DFT results

crystal	case	functional	remark	ΔE from the pre-impact slab and free projectile to the relaxed slab and everything that left it, at rest [eV]
fluorinated monoclinic HfO2(-111), with 18.3 F per nm²	one impact of a neutral 25 eV Ar atom, incident along the normal, on a line that passes 1.14 Å from F 1.0 Å above the top and 1.30 Å from Hf 0.5 Å below the top, slab at 0 K	PBEsol on r2SCAN geometries	not checked against measurements; one trajectory, not a mean; too near zero to tell its sign	0.01